First-principles data

* rhombohedral YK₂RbI₆ (R-3): TPSSh ΔH_mix relative to Rb₃YI₆ (R-3) and K₃YI₆ (R-3) 1.268 meV atom⁻¹
* monoclinic LiHIBr (Cm): r²SCAN lattice constant a 7.357 angstrom, cell parameter along the b axis 4.330 angstrom, cell parameter along the c axis 7.848 angstrom, crystal density 3.279 g/cm^3, average nearest-neighbor distance ⟨d_NN⟩ 2.081 angstrom, mean I NN distance 1.635 angstrom
* rhombohedral GeBiTe₃ (R-3), +3% uniaxial strain along [1-100]: HSE06+D3(BJ) volume per atom 31.5 Å^3/atom
* trigonal ZnMgO₂ (P-3m1), at 20 GPa: GGA-PBEsol lowest Γ-point phonon frequency excluding acoustic modes (imaginary reported as negative) 98.89 cm⁻¹, average lattice thermal conductivity at 300 K 13.70 W/(m·K), phonon thermal conductivity κ_ph in the plane normal to c at 300 K 15.42 W/(m·K), c-axis phonon thermal conductivity κ_ph at T = 300 K 10.28 W/(m·K), mean phonon thermal conductivity κ_ph at 300 K, excluding phonon-isotope scattering 14.26 W/(m·K)